First-principles data

| Crystal | Case | Theory | Remark | Result |
|---|---|---|---|---|
| substitutional B on a Si site at the C54 TiSi2(001)/N-terminated TiN(111) coincidence interface | substituting for Si 3.0 Å from the interface plane, one solute atom per 1.38 nm², matched at 7:19 surface cells, rotated by 4.2°, TiN strained by -3.1% and -3.6%, with a the shortest axis and c the longest | DFT-r2SCAN | not checked against measurements; an idealized interface, with no sites tried inside the TiN | energy change on moving the solute from a substitutional site in bulk TiSi2 to the segregation site -1.51 eV |
| Mn_Si at the (101) twin boundary in C54 TiSi2 | one solute atom per 0.80 nm², with a the shortest axis and c the longest | DFT-PBEsol | not checked against measurements | segregation energy at the most stable site, relative to a substitutional site in bulk TiSi2 (negative = favorable segregation) -0.79 eV |